compound  space group  case  functional  result  experimental value
Li3Sb (lithium antimonide)  P6_3/mmc, no. 194  (11-20) slab, t_film = 4.6 Å  PBE+D3  E_vac − E_VBM 3.4 eV  Li3Sb (α, Na3As type, P63/mmc): ionisation energy = 3.9 eV (photoemissive threshold)
laurionite-type HPbOBr  -  (100) slab, t_film = 7.3 Å  DFT (LDA)  E_vac − E_VBM 6.8 eV  -
Sc6TaNbO14  C2  -  DFT (r2SCAN)  cell volume per atom 12 Å^3/atom  -
CdZnS2  P3m1, no. 156  neutral Li interstitial, periodic cell with 36 atoms  DFT (r2SCAN)  maximum host-atom displacement Δr_max 0.148 Å  -
SrMg  Pm-3m, no. 221  (110) slab, t_film = 14.8 Å  DFT-PBE  surface energy per unit area 0.5 J m-2  -
tetragonal rutile vanadium dioxide  -  (100) slab, t_film = 11.5 Å  DFT-PBEsol  net spin moment 0.3 Bohr magnetons per atom  -
W  Im-3m  (111) surface, 14.6 Å film  DFT-PBE  average DOS within approximately ±0.2 eV of the Fermi level 0.438 states/eV per atom  -
CoNi2Si6  Immm, no. 71  Sb-on-Si substitution (next to 2 Co and 2 Ni), 1 out of 24  DFT (LDA)  average DOS within approximately ±0.4 eV of the Fermi level 0.210 states/eV per atom  -
L12 Fe3Ga  Pm-3m, no. 221  (111) slab, t_film = 6.3 Å  DFT (LDA)  net spin moment 1.4 Bohr magnetons per atom  -
Fe2Ni3  -  film with its surfaces parallel to the (100) planes, slab thickness ca. 7 Å, Miller indices {211} referred to the underlying cubic lattice  DFT-PBEsol  E_vac − EF 4.4 eV  -
In2GaAlN4  I-4, no. 82  -  DFT (r2SCAN)  a 4.744 Å; lattice parameter c 9.276 Å  -
NaCl-type sodium bromide  -  (110) slab, t_film = 12.6 Å  AM05  E_vac − E_VBM 5.7 eV  -